{"compound": "InGaZnO4 (amorphous, low density, 5.24 g/cm³)", "system": "Ga atom (bonded to 4 O; 3.68 Å from the defect) at interstitial H (charge -1; as H on metal; nearest metals Zn at 1.6 Å, Zn at 1.8 Å, Zn at 3.3 Å, Ga at 3.4 Å and Ga at 3.7 Å)", "method": "LAK on r²SCAN geometries", "remark": "such values missed their lab check; a learned potential made the glass; usually not the lowest form at this charge", "⁷¹Ga C_Q [MHz]": -10.4}